Computed values

[r²SCAN and r²SCAN+rVV10] Sb2Se3 (C2/m, No. 12): high-frequency dielectric constant = 17.7, ε_ionic = 57.9, refraction index = 4.21, birefringence magnitude = 0.910, sub-gap reflectivity R = 0.380, electronic polarizability = 28.1 Å³ per formula unit; vs lab value: Sb2Se3 (Sb2S3 type, Pnma): electronic permittivity 14.5 (single crystal, in the basal plane, 90 K, infrared reflectivity); Sb2Se3 (amorphous): refractive index 3.285 (at 1550 nm, ellipsometry)
[hybrid DFT (HSE06)] AgMoF6 (P-1): high-frequency dielectric constant = 2.54, refraction index = 1.59, birefringence magnitude = 0.054, sub-gap reflectivity R = 0.053, electronic polarizability = 10.1 Å³ per formula unit
[r²SCAN and r²SCAN+rVV10] InGeSe (R-3m): high-frequency dielectric constant = 9.57, ε_ionic = 1.99, refraction index = 3.09, birefringence magnitude = 0.171, sub-gap reflectivity R = 0.262, electronic polarizability = 14.5 Å³ per formula unit
[r²SCAN+U and HSE06] Mn4Nb2O9 (P-3c1): high-frequency dielectric constant = 4.62, ε_ionic = 13.3, refraction index = 2.15, birefringence magnitude = 0.076, sub-gap reflectivity R = 0.133, electronic polarizability = 22.9 Å³ per formula unit
[hybrid DFT (HSE06)] Li7NbO6 (R3, No. 146): high-frequency dielectric constant = 3.26, refraction index = 1.81, birefringence magnitude = 0.043, sub-gap reflectivity R = 0.082, electronic polarizability = 13.1 Å³ per formula unit
[DFT (r2SCAN)] SrSbF7 (P-1, No. 2): high-frequency dielectric constant = 2.08, ε_ionic = 3.35, refraction index = 1.44, birefringence magnitude = 0.012, sub-gap reflectivity R = 0.033, electronic polarizability = 8.50 Å³ per formula unit
[DFT (r2SCAN)] Al4SiC4 (P6_3mc, No. 186): high-frequency dielectric constant = 7.13, ε_ionic = 7.34, refraction index = 2.67, birefringence magnitude = 0.177, sub-gap reflectivity R = 0.207, electronic polarizability = 16.2 Å³ per formula unit
[DFT (r2SCAN)] Sr3Ga3N5 (P-1): high-frequency dielectric constant = 5.64, ε_ionic = 11.2, refraction index = 2.37, birefringence magnitude = 0.057, sub-gap reflectivity R = 0.166, electronic polarizability = 24.4 Å³ per formula unit
[DFT (r2SCAN)] RbLi2(BH4)3 (P6_222, No. 180) (remark: has imaginary modes): high-frequency dielectric constant = 2.40, refraction index = 1.55, birefringence magnitude = 0.004, sub-gap reflectivity R = 0.047, electronic polarizability = 13.6 Å³ per formula unit, highest polar LO phonon frequency = 2481 1/cm
[hybrid DFT (HSE06)] Cs6Cr2O7 (P2_1/c, No. 14): high-frequency dielectric constant = 3.15, refraction index = 1.78, birefringence magnitude = 0.010, sub-gap reflectivity R = 0.078, electronic polarizability = 35.0 Å³ per formula unit
[r²SCAN and r²SCAN+rVV10] NaSrP (P-62m, No. 189): high-frequency dielectric constant = 6.70, ε_ionic = 8.64, refraction index = 2.59, birefringence magnitude = 0.011, sub-gap reflectivity R = 0.196, electronic polarizability = 11.8 Å³ per formula unit
[hybrid DFT (HSE06)] BaNb2F12 (P1, No. 1): high-frequency dielectric constant = 2.13, refraction index = 1.46, birefringence magnitude = 0.020, sub-gap reflectivity R = 0.035, electronic polarizability = 16.1 Å³ per formula unit
[r²SCAN+U and HSE06] Mg2MnMoO6 (P1, No. 1): high-frequency dielectric constant = 5.98, ε_ionic = 12.7, refraction index = 2.45, birefringence magnitude = 0.438, sub-gap reflectivity R = 0.176, electronic polarizability = 15.7 Å³ per formula unit
[DFT (r2SCAN)] ZnBeS2 (R3m): high-frequency dielectric constant = 5.19, ε_ionic = 2.82, refraction index = 2.28, birefringence magnitude = 0.028, sub-gap reflectivity R = 0.152, electronic polarizability = 9.45 Å³ per formula unit
[hybrid DFT (HSE06)] Nd3Si2O8Cl (C2/c, No. 15): high-frequency dielectric constant = 3.39, refraction index = 1.84, birefringence magnitude = 0.034, sub-gap reflectivity R = 0.087, electronic polarizability = 20.9 Å³ per formula unit
[DFT (r2SCAN)] YBi(PO4)2 (I-4m2, No. 119): high-frequency dielectric constant = 3.51, ε_ionic = 10.9, refraction index = 1.87, birefringence magnitude = 0.117, sub-gap reflectivity R = 0.093, electronic polarizability = 16.4 Å³ per formula unit